Computed values

Al₂GaIn₃As₆ (P3m1, no. 156); MACE-MPA-0 (machine-learned potential); bulk modulus: 58 GPa
MgZnAl (P-62m); r²SCAN; phonon-limited resistivity at 300 K: 8 μΩ cm
Ag₂CO₃ (P2₁/m, no. 11), under biaxial strain of -1.5% in the (010) plane; PET-OMat-S+D3(BJ) (machine-learned potential); lowest optical phonon at the zone centre (negative if imaginary): 21.00 cm⁻¹
HfTiSSe3 (P3m1), at 1.5 GPa; r2SCAN+rVV10; density of states within about 0.2 eV of the Fermi level: 0.111 states/eV per atom